Be on Si's site next to Sc on Si's site in 4H-SiC in P63mc (4H polytype, charge -2, spin 1/2, on the hexagonal site of Si and the quasi-cubic site of Si, about Cs symmetry, nucleus: Be with 4 C at 1.87 to 1.92 Å, part of the defect, 1.88 Å from the atom with the most spin) was studied in PBEsol on HSE06 geometries, where its isotropic hyperfine coupling constant for ⁹Be equals 2.10 MHz, its ⁹Be anisotropic hyperfine parameter b (A∥ = a + 2b) equals -0.61 MHz, its beryllium-9 nuclear quadrupole coupling constant (NQCC) equals 0.27 MHz and its ∫(ρ↑ − ρ↓) dV over the atom's Voronoi cell equals 0.014 electrons.
Be on B's site next to Be on B's site in h-BN in P63/mmc (at the measured lattice, charge 0, spin 1, about C1 symmetry, nucleus: Be with 3 N at 1.60 to 1.65 Å, part of the defect, 1.6 Å from the atom with the most spin) was studied in PBEsol on HSE06 geometries, where its isotropic hyperfine coupling constant for ⁹Be equals 3.54 MHz, its ⁹Be anisotropic hyperfine parameter b (A∥ = a + 2b) equals -0.59 MHz, its beryllium-9 nuclear quadrupole coupling constant (NQCC) equals 1.48 MHz and its ∫(ρ↑ − ρ↓) dV over the atom's Voronoi cell equals 0.015 electrons.
Within r2SCAN on HSE06 geometries, Be substituting for Ga paired with S substituting for O (BeGa–SO) in β-gallium oxide in C2/m (charge 0, spin 1/2, on the Ga site with 4 O at a mean 1.84 Å and the O site with 3 Ga at a mean 1.91 Å, about Cs symmetry, nucleus: Be with 3 O at 1.61 to 1.62 Å and 1 S at 2.17 Å, part of the defect, 2.17 Å from the atom with the most spin) (remark: this charge is never the stable one) is found to have an isotropic hyperfine coupling constant for ⁹Be of 2.26 MHz, a ⁹Be anisotropic hyperfine parameter b (A∥ = a + 2b) of -0.53 MHz, a beryllium-9 nuclear quadrupole coupling constant (NQCC) of 1.32 MHz and a ∫(ρ↑ − ρ↓) dV over the atom's Voronoi cell of 0.003 electrons.
Within DD-PBE0 on HSE06 geometries, Be substituting for Al (BeAl) in α-alumina (charge +1, spin 1, about C1 symmetry, nucleus: Be with 3 O at 1.58 to 1.60 Å, part of the defect, 2.8 Å from the atom with the most spin) is found to have an isotropic hyperfine coupling constant for ⁹Be of 0.27 MHz, a ⁹Be anisotropic hyperfine parameter b (A∥ = a + 2b) of -0.26 MHz, a beryllium-9 nuclear quadrupole coupling constant (NQCC) of 2.14 MHz and a ∫(ρ↑ − ρ↓) dV over the atom's Voronoi cell of -0.003 electrons.